DFT results

formula	symmetry	system	method	remark	result
Zr2RuHg	P4/mmm	-	PBEsol	-	density of states within about 0.2 eV of the Fermi level 0.707 states/eV per atom; mean Fermi velocity 3.352 10⁵ m/s
V2MoAu	P4/mmm	on the lattice of Ti2MoAu	HSEsol	-	density of states within about 0.2 eV of the Fermi level 0.856 states/eV per atom; mean Fermi velocity 3.228 10⁵ m/s
Ti2AgPdGa2	P-6m2	-	r2SCAN	-	density of states within about 0.2 eV of the Fermi level 0.735 states/eV per atom; Drude plasma energy (mean over directions) 4.739 eV; Drude plasma energy (in the basal plane) 3.007 eV; Drude plasma energy (along c) 7.022 eV; resistivity times mean free path, ρλ (mean over directions) 9.673 10⁻¹⁶ Ω m²; resistivity times mean free path, ρλ (in the basal plane) 22.96 10⁻¹⁶ Ω m²
AgCdBi	C2/m	fixed AgZnBi cell	N12	doubtful	density of states within about 0.2 eV of the Fermi level 0.240 states/eV per atom
GeSe	I4/mmm	under an applied pressure of 2 GPa	MS2	-	density of states within about 0.2 eV of the Fermi level 0.154 states/eV per atom; mean Fermi velocity 6.129 10⁵ m/s
AgSn2	I4/mcm	-	MS1	-	density of states within about 0.2 eV of the Fermi level 0.380 states/eV per atom
La2Ag2SiSn	P3m1	-	PBEsol	-	density of states within about 0.2 eV of the Fermi level 0.206 states/eV per atom; shear modulus (Hill average) 39.35 GPa; Young's modulus (Hill average) 100.5 GPa; elastic constant C11 146.2 GPa; elastic constant C12 65.66 GPa; elastic constant C13 53.32 GPa
EuAg2Zn2	I4/mmm	fixed CaAg2Zn2 cell	LDA+U+SOC	-	density of states within about 0.2 eV of the Fermi level 0.494 states/eV per atom; largest spin moment on one atom 6.709 μB; largest orbital moment on one atom, in size 0.040 μB